Simulation summary

| Crystal | Space group | System | Theory | Principal value of the isotropic elastic dipole tensor, P, for q = -2 and E_F = E_VBM (positive = expansive) [eV] |
|---|---|---|---|---|
| diamond cubic Si | No. 227 | substitutional manganese impurity, minimum-energy configuration at every charge state | r2SCAN | 2.8 |